Simulation summary

1. cubic Cs₂LiYB₆H₂₄ (Fm-3): r2SCAN meta-GGA formation enthalpy -0.40 eV/atom